Calculated properties

Within r²SCAN+rVV10, a single Zr adatom on Al(110) (remark: this method missed its lab check on metal adatoms; one such structure, met by chance) is found to have a free-atom-referenced adsorption energy once the atom has entered or restructured the surface of -6.699 eV. Within r²SCAN+rVV10, a single W adatom on the Cu(111) surface alloy with 25 at.% Ta in the outermost layer (remark: this method missed its lab check on metal adatoms; a lower site may have been missed; the added element's arrangement is assumed; one such structure, met by chance) is found to have a free-atom-referenced adsorption energy once the atom has entered or restructured the surface of -6.755 eV. a single Co adatom on the Mo(110) surface alloy with 25 at.% Sb in the outermost layer was studied in r²SCAN+rVV10 (remark: this method missed its lab check on metal adatoms; functionals disagree on its spin; the added element's arrangement is assumed; one such structure, met by chance), where its free-atom-referenced adsorption energy once the atom has entered or restructured the surface equals -5.222 eV. Within r²SCAN+rVV10, the Fe monomer at an A step (square microfacet) on Au(111) (remark: this method missed its lab check on metal adatoms; one such structure, met by chance) is found to have a free-atom-referenced adsorption energy once the atom has entered or restructured the surface of -4.027 eV. Within DFT (PBEsol), a single Ru adatom at a close-packed step of Pd(100) (remark: the same calculation in r2SCAN+rVV10 missed its lab check on metal adatoms; one such structure, met by chance) is found to have a free-atom-referenced adsorption energy once the atom has entered or restructured the surface of -6.377 eV. Within r²SCAN+rVV10, a single Mo adatom on Si(111), with one Cl on each top Si atom (remark: this method missed its lab check on metal adatoms; one such structure, met by chance) is found to have a free-atom-referenced adsorption energy once the atom has entered or restructured the surface of -3.572 eV.